Calculated properties

PBEsol run on Ca+Ge co-substituted rocksalt AlN (cation-site fractions: 12.5% Ca, 12.5% Ge), zero external stress, random alloy modelled by one Al36Ca6Ge6N48 SQS (remark: not checked against measurements) finished: unit-cell edge length a = 4.177 Å
r²SCAN+rVV10 run on a-InGaZnO4 (6.9 OH/nm²), C atom (in CH4GaO; bonded to 3 H and Ga) of the adsorbed product of the step O-GaMe2* + H2O → O-GaMe(OH)* + CH4 (earlier: GaMe3 binds at O-H and loses Me as CH4), adsorbed at an areal density of 0.86/nm² (remark: one small patch, and a learned potential made the glass; the surface is metastable, as it has a lower form; the product may have lower forms) finished: bond distance R(C–H) = 1.09 Å, bond distance R(C–Ga) = 1.93 Å, height relative to the topmost heavy atom of the surface before adsorption = 2.7 Å
r²SCAN with semicore states run on amorphous multicomponent oxide with In, Ga and Zn cations in a mole ratio of 2:2:1, Ga atom (bonded to 4 O at 1.83 to 1.87 Å), undefected host, quenched structure no. 7 (remark: such values missed their lab check; a learned potential made the glass) finished: C_Q (e²qQ/h) of ⁷¹Ga = -8.7 MHz
r2SCAN run on GaAs [F-43m], intrinsic Frank partial, Burgers vector b = 1/3⟨111⟩, dislocation line ∥ ⟨110⟩, stacking fault plane (111), most stable core found, periodic dipole array, core–core distance 18 Å (remark: not checked against measurements) finished: coefficient of ln(R/r_c) in the elastic energy per unit length = 0.342 eV/Å, average excess volume per unit length of the As-core and Ga-core dislocations = 2.8 Å³/Å
rev-vdW-DF2 run on inward diffusion of H at the Si-terminated tetragonal WSi2(112) surface, the most weakly bound atom of an adsorbed layer of 9.7 H atoms/nm² (8 per cell), with the others left on the surface, from its most stable site on the surface to that up to 2.15 Å deep (remark: not checked against measurements) finished: overall classical barrier height (ZPE excluded) = 1.60 eV, ΔE_ZPE (transition state minus initial state) = 0 eV, ν_0(300 °C) = 6.9e+12 s⁻¹
r²SCAN+rVV10 run on (Ba, Ta) co-doped monoclinic ZrO2 (P21/c) with 3.12% Ba and 6.25% Ta on the cation sites, zero external stress, random alloy modelled by one Zr29Ta2BaO64 SQS finished: average Born effective charge of Ta = 6.30 e, average Born effective charge of Zr = 5.33 e, average Born effective charge of Ba = 2.88 e, average Born effective charge of O = -2.65 e
HSE06 run on interstitial H near the interface of amorphous ZrO2 on amorphous SiO2, 0.8 Å into the amorphous SiO2 from interface 1, bonded to 1 O at charge +1, bonded to 1 Zr at charge -1, Fermi level at the VBM of amorphous ZrO2, against H2 molecules (remark: one site in one model; includes a wider rearrangement of the stack; not converged with the cell's size; not checked against measurements) finished: ΔE_f, charge state -1 = 4.19 eV
PBEsol run on a 3-atom Pt cluster on bare β-Si3N4(0001), lowest form found, unreacted with the surface (remark: the same calculation in r2SCAN+rVV10 missed its lab check; a much lower form may have been missed; the program warned about an electronic state; the surface is metastable, as it has a lower form) finished: mean adsorption energy per atom relative to free atoms (positive = exothermic) = 6.14 eV
r2SCAN run on interstitial N at the Σ5 (310)[001] symmetric tilt grain boundary in CsCl-type RuAl, one solute atom per 0.84 nm² (remark: not checked against measurements) finished: energy of the solute at its most stable segregation site minus that at an interstitial site in bulk RuAl = -0.66 eV
r²SCAN with half a core hole run on In2O3 with an amorphous structure, O atom (of a hydroxyl; neighbours In at 2.23 Å (which has 6 O), In at 2.28 Å (6 O), In at 2.38 Å (6 O), In at 2.58 Å (6 O); H at 0.970 Å; 0.97 Å from the defect) at interstitial H (charge +1; as a hydroxyl; nearest metals In at 2.5 Å, In at 2.5 Å, In at 2.6 Å, In at 2.7 Å and In at 2.8 Å) (remark: such values missed their lab check; a learned potential made the glass) finished: O K-edge absorption onset shift relative to the same atom without the defect = 2.30 eV, ΔE_centroid (O K-edge XAS, relative to the same atom without the defect) = 1.52 eV
PBEsol run on 3-atom W cluster on the Ti(0001) surface, lowest-energy isomer identified, without surface reaction (remark: the same calculation in r2SCAN+rVV10 missed its lab check; includes a change of the slab's own moment; rests on an intact structure that is metastable against reacting with the surface; the program warned about an electronic state; the slab's magnetism may be an artefact) finished: energy per atom to break the cluster up completely into isolated adatoms on the surface = 0.77 eV, binding energy of one atom to the rest of the adsorbed cluster, relative to an isolated adatom (positive if bound) = 1.30 eV
r²SCAN+rVV10 run on W(100) substrate with a pseudomorphic Ir coating, 1 ML (remark: the slab's magnetism may be an artefact) finished: vacuum level relative to the Fermi level = 5.26 eV, shortest interfacial bond length to substrate W = 2.56 Å, atoms-in-molecules (AIM) charge per atom of the first layer = -0.87 e, magnitude of the topmost atomic layer's Hirshfeld magnetic moment per atom (spin only) = 0.20 μ_B, top-layer d-band center, ε_d − E_F = -2.39 eV